Calculated properties

According to r2SCAN+rVV10 shifted to the HSE06 gap, C10H16ClNO [P21] has an a-axis refractive index at 589 nm of 1.60, a refractive index n along [010] at λ = 589 nm of 1.72 and a refractive index along c* at a wavelength of 589 nm of 1.76. According to r2SCAN+rVV10 shifted to the HSE06 gap, CsLiZnTe2 [I-4m2] has a n(E ⊥ c) at 589 nm of 2.60 and an index of refraction along c at a wavelength of 589 nm of 2.52.